* H + Rb system (two neutral atoms in free space), lowest electronic state found, positive if the Rb end is positive: scalar-relativistic r2SCAN electric dipole moment at an internuclear distance of 0.6 Å 3.35 D, electric dipole moment at an internuclear distance of 0.7 Å -0.49 D, electric dipole moment at an internuclear distance of 0.8 Å 0.45 D, electric dipole moment at an internuclear distance of 0.9 Å 1.12 D, electric dipole moment at an internuclear distance of 1 Å 0.97 D, electric dipole moment at an internuclear distance of 1.1 Å 0.90 D